Simulation summary

intergranular C in bcc W (Σ19 (116)[1-10] symmetric tilt boundary) (1.62 solute atoms per nm²) was studied in r²SCAN (remark: this method missed its lab check), where its most negative segregation energy among the sites, from the most stable site in bulk W (negative = attractive) equals -2.85 eV.